Simulation summary

Calculations on GaRhSe3 [P2_1/m] with rVV10 yield an atomic volume of 23.5 Å³/atom.
Calculations on CdPb2Se3 [P-3m1] with DFT-r2SCAN yield an atomic volume of 27.2 Å³/atom.
Calculations on VSn [P6/mmm] with PET-OMat-S (machine-learned potential) yield an atomic volume of 19.9 Å³/atom.
Calculations on CdNa2SiSe2S2 [C2] with HSEsol yield an atomic volume of 21.8 Å³/atom.